formula, space group, functional, remark, mixing enthalpy with respect to C2/m Al5S6 and C2/m Y5S6 [meV per atom]
Al3 S6 Y2, C2, PET-MAD-S 1.6 (machine-learned potential), doubtful: the cell and its end members may not have kept one structure, 68.17
Al1 S6 Y4, C2, LAK, doubtful: it includes the strain energy of another functional's geometry, 71.74